## potassium thallium iron oxide (K2TlFeO4) (space group I-4, #82), Ni_Fe defect, 1 of 4 replaced
r²SCAN results
remark: not the ground state
lattice parameter a: 5.970 Å
unit-cell parameter c: 7.677 Å
average distance from the dopant site to its 4 nearest neighbors: 1.850 Å
volumetric strain based on volume per atom: -0.737 %

## intermetallic Y2Ni2Ga (010) surface (space group Immm, #71), 13.2-Å-thick slab
mBEEF results
calculated VBM–CBM gap: 0.00 eV

## tantalum titanium vanadium carbide (Ta3Ti2VC6) (space group P-1, #2)
SCAN+rVV10 results
DOS near EF (about ±0.4 eV): 0.343 states/eV per atom

## Ba1 Ca3 Co2 N2 Na2 (space group Fmmm, #69)
GGA-PBEsol results
bulk elastic modulus: 55 GPa

## strontium gold bismuth selenide (SrAuBiSe3) (space group P21/m, #11), (110) slab, 10.8-Å-thick slab
DFT-LDA results
CBM depth below vacuum: 4.12 eV

## titanium aluminum nitride (TiAl3N4) (space group I4/mmm, #139), Pb_Ti defect, 20% Pb-doped
BEEF-vdW results
DOS near EF (about ±0.4 eV): 0.292 states/eV per atom

## ScSb (space group P63/mmc), neutral Ar interstitial, 32-atom cell
HSE03 results
DOS near EF (about ±0.4 eV): 0.149 states/eV per atom

## intermetallic Ti2MoPd (space group Fm-3m, #225), V_Pd (q = 0) defect, 32-atom simulation cell, with respect to the elemental phases
mBEEF results
remark: doubtful: it includes the strain energy of another functional's geometry
E_form: 3.81 eV

## ZrRuP (zirconium ruthenium phosphide) (space group P31m, #157), Sb_P defect (next to 3 Ru and 6 Zr), 1 of 9 replaced
r²SCAN results
lattice parameter a: 6.530 Å
unit-cell parameter c: 3.816 Å
average distance from the dopant site to its 9 nearest neighbors: 2.798 Å
volumetric strain based on volume per atom: 2.829 %

## Ag1 Cu1 Mg3 Y3 Zn1 (space group P3, #143), In_Zn defect, 1 of 6 replaced
BEEF-vdW results
DOS near EF (about ±0.4 eV): 0.845 states/eV per atom

## In2Po5 (space group C2/m), sheet, 2 layers
PET-MAD-S 1.6+D3(BJ) (machine-learned potential) results
energy of cleavage: 0.42 J m-2

## Hf3Mn2Pd (space group P4/mmm), (110) surface, 6.7 Å film
HSE results
remark: doubtful: it includes the strain energy of another functional's geometry
surface energy per unit area: 1.26 J m-2